Computed values

compound, symmetry, case, measured, functional, remark, result
copper indium diselenide (CuInSe2), #156, "(11-20) facet, slab thickness = 6.1 Å", -, DFT (PBE), doubtful: it includes the strain energy of another functional's geometry, surface energy 0.23 J/m²
6H-zinc sulphide, #186, "(10-10) facet, slab thickness = 10.9 Å", "bulk ZnS (6H, P63mc): band gap 3.84 eV", HSE06@PBE, -, calculated band gap 2.14 eV
lanthanum hexaboride (LaB6), #221, "calcium substituting for lanthanum, 1 in every 4 substituted", -, DFT (PBEsol), -, density of states within about 0.4 eV of the Fermi level 0.117 states/eV per atom
CaF2-type cobalt disilicide, -, "neutral cobalt self-interstitial, cobalt-rich, 24 atoms/cell", -, DFT (PBEsol), -, formation energy -0.51 eV
AuCuSn8, C222, "(010) surface, 6.1 Å film", -, DFT (PBE), -, work function 3.71 eV
ScInAlGaO6, #146, -, -, MACE-MPA-0 (machine-learned potential), -, elastic constant C44 74.73 GPa; highest zone-centre vibration of the computed cell 640.2 cm⁻¹; energy of mixing from ScInAl2O6 and ScInGa2O6 in the R3 structure 3.924 meV/atom; Poisson's ratio (Hill average) 0.290; longitudinal speed of sound in a polycrystal 7.115 km/s; transverse speed of sound in a polycrystal 3.868 km/s
TaNbN, #157, "oxygen substituting for nitrogen (site 2 of 2), 1 in every 9 substituted", -, DFT (PBE), -, density of states within about 0.4 eV of the Fermi level 0.437 states/eV per atom
Ni3Cu2Ag3Sn4, #10, -, -, MACE-MPA-0 (machine-learned potential), -, volume 17.8 Å³ per atom
TaNbO5, #8, -, -, SevenNet-l3i5 (machine-learned potential), -, formation energy -2.69 eV per atom
EuGe2-type CaSi2, P-3m1, "(11-20) surface, 11.6 Å film", -, DFT-LDA, -, density of states within about 0.2 eV of the Fermi level 0.260 states/eV per atom
orthorhombic NiGe, Pnma, "(001) surface, 8.6 Å film", -, DFT (PBEsol), -, density of states within about 0.2 eV of the Fermi level 0.490 states/eV per atom
α-HGaO2, -, "(010) facet, slab thickness = 4.5 Å", -, DFT (PBEsol), -, distance between the film's outermost nuclei 5.312 Å; shortest distance between two atoms 0.996 Å
rhombohedral Bi2Te3, R-3m, "sheet, 2 layers", Bi2Te3 (R-3m): ionisation energy 5.3 eV (photoemission threshold), PBE+D3(BJ), -, ionization potential 4.98 eV
lonsdaleite silicon, -, -, "a = 3.8, c = 6.28 Å (Si(IV), hexagonal hP4, 293 K, metastable phase)", r2SCAN meta-GGA, -, lattice constant a 3.829 Å; lattice constant c 6.336 Å
FeBiSbTe4, R3m, "sheet, 1 layer", -, optB88-vdW, -, net magnetic moment 0.57 μB per atom
WO3, P4/nmm, "neutral W interstitial, 32-atom cell", -, DFT-LDA, doubtful, net spin moment of the cell 2.099 μB